First-principles data

| Compound | Space group | System | Method | Result | lab value |
|---|---|---|---|---|---|
| CoFe | P21/m | - | PW91 | density of states within about 0.2 eV of the Fermi energy 0.949 states/eV per atom; average band velocity magnitude at EF 3.036 10⁵ m/s; electron spin polarization in an energy window around EF -68.00 %; largest atomic spin magnetic moment 2.576 Bohr magnetons | CoFe (Pm-3m): ordered moment = 2.9 μB (for Fe, ordered alloy, neutron diffraction and magnetometer) |
| double perovskite LiBa2ReO6 | Fm-3m | - | PBEsol | ΔHf -2.41 eV per atom | - |
| HfTi2N3 (001) surface | Immm | slab thickness = 4.6 Å | RPBE | density of states within about 0.2 eV of the Fermi energy 0.534 states/eV per atom | - |
| Ni3Fe (100) surface | I4/mmm | slab thickness = 5.2 Å | PBEsol | density of states within about 0.2 eV of the Fermi energy 1.210 states/eV per atom; electron spin polarization in an energy window around EF -69.70 %; largest atomic spin magnetic moment 3.019 Bohr magnetons | - |
| RbSrCl3 | P4/mbm | - | r²SCAN | ΔHf -2.57 eV per atom | - |
| Sb2Te3 | - | neutral Te vacancy (3-fold site) in a sheet, 35-atom cell | PBE | electron affinity χ 4.29 eV | - |
| In2AlSe3 | - | sheet | PBEsol | ΔHf -0.54 eV per atom | - |
| GaAl2Sb3 | Imm2 | - | HSE06@PBE | calculated VBM–CBM gap 1.33 eV | - |
| Pd2GeSi (100) surface | P2_1 | slab thickness = 9.8 Å | r²SCAN | calculated VBM–CBM gap 0.00 eV | - |
| Ti5NbN6 (100) surface | C2/m | slab thickness = 13.5 Å | PBE | calculated VBM–CBM gap 0.00 eV | - |
| tetragonal rutile stannic oxide (100) surface | - | slab thickness = 12.0 Å | PBE | γ_surf 1.08 J/m² | - |
| titanium(IV) sulfide | - | 2D sheet | r²SCAN | ionization potential (IP) 7.07 eV | - |